hybrid DFT (HSE06) run on Ti3V3Pt2 in R32, rhombohedral finished: formation energy per atom = -0.65 eV/atom
DFT (PBEsol) run on CoAg4Cu3 in P3m1, trigonal finished: formation energy per atom = 0.20 eV/atom
DFT (PBEsol) run on Rb2TiCl4Br2 in I4/mmm, tetragonal finished: formation energy per atom = -1.81 eV/atom
DFT (r2SCAN) run on CuAg3Zn2Ge2Se8 in C2 finished: formation energy per atom = -0.38 eV/atom
DFT (PBEsol) run on Li4IrO4 in I4/m, tetragonal (remark: not the ground state) finished: formation energy per atom = -1.54 eV/atom
PET-OMAD-S (machine-learned potential) run on Mg2Zn2Sn3HgTe8 in C2, monoclinic finished: formation energy per atom = -0.25 eV/atom
r2SCAN+SOC run on MgPb4S4Se in C2/m, monoclinic (remark: doubtful: it includes the strain energy of another functional's geometry) finished: formation energy per atom = -0.75 eV/atom
GAM run on A15 Mo3Pt (remark: doubtful: it includes the strain energy of another functional's geometry) finished: formation energy per atom = -0.02 eV/atom
DFT-LDA run on In3GaAl4Sb3As5 in Pm (remark: doubtful: it includes the strain energy of another functional's geometry) finished: formation energy per atom = -0.23 eV/atom
DFT (PBEsol) run on Nb4SnC2P in P-6m2, hexagonal finished: formation energy per atom = -0.73 eV/atom
AM05 run on La2Fe2P2N in C2/m, monoclinic (remark: doubtful: it includes the strain energy of another functional's geometry) finished: formation energy per atom = -1.17 eV/atom
SevenNet-l3i5 (machine-learned potential) run on Yb2Pd3Ir in R-3m, rhombohedral finished: formation energy per atom = -0.68 eV/atom